DFT results

Compound, Space group, Method, Remark, Result
K₇Ca₈Bi₈CdCl₄₈, No. 147, r²SCAN, the magnetic order is undecided, largest atomic moment 0.41 μB; magnetisation 0.01 T; lead of parallel spins over the best other order 0.0 meV per magnetic atom
Rb2K2OBr2, I4/mmm, r2SCAN+rVV10, -, formation energy -1.66 eV per atom
Hf₃TiO₈, No. 121, r2SCAN+rVV10, -, share of the equilibrium shape on {001} 8.8 %
Hf₃Zr₉O₄(112̄0) surface, No. 155, r²SCAN, -, surface energy 1.95 J/m²